Calculated properties

a free-standing (111) film of 6 cation layers cut from polar orthorhombic (Pca21) HfO2, polar axis c, 1×2 cell, with 2 × (OH⁻ added on the positive face and H⁺ added on the negative face), doped with 2 La for Hf and 1 O vacancy per 90 Å² cell, dopants in the middle layers; r²SCAN+rVV10 (remark: not checked against measurements; sensitive to the arrangement of H; its sign can depend on which middle layer the dopants took); dopant-induced shift in the vacuum-level step ΔE_vac (P+ surface minus P− surface): -0.98 eV